First-principles data

| formula | case | method | remark | Fermi contact term for ⁶⁹Ga [MHz] | anisotropic part (A∥ − a_iso)/2 of the ⁶⁹Ga hyperfine interaction [MHz] |
|---|---|---|---|---|---|
| GaN (gallium mononitride) | scandium–vacancy complex (Sc_{Ga}–V_{Ga}), charge 0, spin 3/2, about Cs symmetry, nucleus: Ga with 4 N at 1.93 to 1.95 Å, 3.89 Å from the atom with the most spin | r2SCAN on HSE06 geometries | the isotropic part lacks core polarization; in a test radical the isotropic part was over 25% off the all-electron value | -32.7 | 1.08 |
| β-gallium sesquioxide | calcium–nitrogen complex (Ca_{Ga}–N_{O}), charge +3, spin 1/2, on the O site with 3 Ga at a mean 1.91 Å and the Ga site with 6 O at a mean 2.00 Å, about C1 symmetry, nucleus: Ga with 4 O at 1.78 to 2.02 Å, 2.76 Å from the atom with the most spin | DD-PBE0 on HSE06 geometries | the isotropic part lacks core polarization | 51.8 | 5.85 |